DFT results

Formula, Symmetry, System, Functional, Remark, Result
Ti(NH3) on the mixed nitrogen/titanium-terminated TiN (100) surface, -, -, r2SCAN+rVV10//rev-vdW-DF2, the same calculation in rev-vdW-DF2 missed its lab check, formation energy (against Ti(s) and NH3(g)) 1.16 eV
Ru2CaGe2, I4/mmm, cell and coordinates from the r²SCAN meta-GGA, r2SCAN+SOC, -, "product ρλ of resistivity and mean free path (constant mean free path, along a) 19.6 ×10⁻¹⁶ Ω m²; product ρλ of resistivity and mean free path (constant mean free path, along c) 41.6 ×10⁻¹⁶ Ω m²; product ρλ of resistivity and mean free path (constant mean free path, from the conductivity's mean over directions) 23.8 ×10⁻¹⁶ Ω m²"
amorphous In-Ga-Zn oxide (In:Ga:Zn = 1:1:2), -, "In atom (neighbours O at 2.05, 2.09, 2.14 and 2.21 Å; nearest metal In at 3.06 Å; 2.27 Å from the defect) at an O vacancy (charge +1; the missing O was bonded to 2 In and 2 Zn; nearest metals Zn at 2.0 Å, In at 2.1 Å, In at 2.3 Å, Zn at 2.5 Å and In at 3.2 Å)", HSE06 on r2SCAN geometries, not checked against measurements; a learned potential made the glass; this method's Ga and In couplings were 30 to 70% too small in two measured radicals; the isotropic part lacks core polarization; this form is never the stable one in HSE06, isotropic ¹¹⁵In hyperfine coupling 764 MHz; principal ¹¹⁵In hyperfine value (smallest in size) 744 MHz; principal ¹¹⁵In hyperfine value (middle in size) 750 MHz; principal ¹¹⁵In hyperfine value (largest in size) 799 MHz
amorphous InGaZnO4 with a low mass density of 4.75 g cm⁻³, -, "O atom (bonded to 2 In and 1 Zn at 1.93 to 2.06 Å), quenched sample no. 4, free of defects", LAK on r2SCAN geometries, such values missed their lab check; a learned potential made the glass, quadrupole coupling C_Q of ¹⁷O 5.19 MHz
ruthenium monosilicide, Pm-3m, Si_Ru–V_Ru defect complex, RPBE + transition-state theory with r2SCAN vibrations, the same calculation in r2SCAN missed its lab check on diffusion in compounds; may depend on the cell's size, log10 of the defect's own diffusion coefficient in cm²/s at 300 °C -22.2
2H-WS2 (P63/mmc) doped on the W site to Ta/(Ta + W) = 12.5% (2.3×10²¹ cm⁻³), -, "layered bulk crystal, periodic neutral dopants, pristine r2SCAN+rVV10 cell, no SOC", LAK on r2SCAN+rVV10 geometries, not checked against measurements, number of free holes per dopant 1
(111)Si/Si3N4 structure, -, Si atom (bonded to 1 N at 1.77 Å and 3 Si at 2.35 to 2.41 Å; 0.6 Å into the Si from the interface) in a stack, PBEsol ΔSCF on HSE06 geometries, atoms' shifts narrowly missed their lab check; one small model of the interface; the frozen core made Si's shifts 12% too large in test molecules, core-level Si 2p binding-energy shift (relative to the mean line inside the Si) 0.67 eV; initial-state part of the Si 2p shift (relative to the mean line inside the Si) 0.44 eV; final-state (screening) part of the Si 2p shift (relative to the mean line inside the Si) 0.23 eV
amorphous SiO2 with 4.1 OH/nm², -, "bis(cyclopentadienyl)cobalt adsorbed on a full inhibitor layer of bis(dimethylamino)dimethylsilane (bound by SiMe2(NMe2)2 + H* → SiC4H12N* + C2H7N; 2.1 per nm²), less one molecule per cell,, 1.45 nm² supercell, gas pressure 10 Pa", transition-state theory on rev-vdW-DF2//r2SCAN+rVV10, not checked against measurements; one patch of a glass that a learned potential made; the reference layer relaxed to a lower form; the slab has a lower form; with estimated vibrations, "log10 of the equilibrium fractional coverage by the intact molecule, ignoring reactions (250 °C) -7.1"